DFT results

As3 B21 Be1 Si3 (P1) by r2SCAN+rVV10 => shear modulus 156 GPa, modulus of elasticity in tension 358 GPa